First-principles data

r2SCAN+rVV10 with the gap of HSE06, with independent particles run on In4GeSb2Te [I-42m] finished: film k at 193 nm = 2.23, real part of the film's complex refractive index at 193 nm = 0.94